First-principles data

compound & symmetry & theory & result \\
\hline
Y$_2$Pt$_4$ZnAl$_3$ & No. 115 & r²SCAN & permittivity at 633 nm (ε1) -7.9; permittivity at 633 nm (ε2) 14 \\
manganese monogermanide & No. 191 & r²SCAN & states at the Fermi level 0.30 per eV per atom \\
Y$_2$NiAg & No. 11 & r²SCAN & interband ε2 (0.5 eV) 57; interband ε2 (0.75 eV) 55; interband ε2 (1 eV) 34; interband ε2 (1.25 eV) 26; interband ε2 (1.5 eV) 18; interband ε2 (2 eV) 17 \\
CsCl-type LiPb & - & r²SCAN & interband ε2 (0.5 eV) 58; interband ε2 (0.75 eV) 13; interband ε2 (1 eV) 5.0; interband ε2 (1.25 eV) 2.6; interband ε2 (1.5 eV) 1.5; interband ε2 (2 eV) 0.72 \\
Ni$_8$Zn$_2$Sn & No. 12 & r²SCAN & states at the Fermi level per eV per atom of its element (Ni 3d) 0.84; states at the Fermi level per eV per atom of its element (Zn 3d) 0.012; states at the Fermi level per eV per atom of its element (Sn 5s) 0.057; states at the Fermi level per eV per atom of its element (Sn 5p) 0.23 \\
Ba$_3$AlSn$_2$O$_9$ & No. 164 & r²SCAN & states at the Fermi level per eV per atom of its element (Ba 5d) 0.033; states at the Fermi level per eV per atom of its element (Al 3p) 0.007; states at the Fermi level per eV per atom of its element (Sn 5s) 0.00; states at the Fermi level per eV per atom of its element (Sn 5p) 0.013; states at the Fermi level per eV per atom of its element (O 2p) 0.63 \\
Nb$_2$PtAl & No. 123 & r²SCAN & permittivity at 633 nm (ε1) -5.6; permittivity at 633 nm (ε2) 21 \\
alpha-potassium tetrabromozincate & - & r²SCAN+rVV10 & electron density of states mass 0.39 m_e; effective density of conduction states at 300 K 6.2e+18 per cm³; distance to the next conduction band 1.10 eV; hole mass 1.3 m_e; hole density of states mass 2.8 m_e; effective density of valence states at 300 K 1.2e+20 per cm³ \\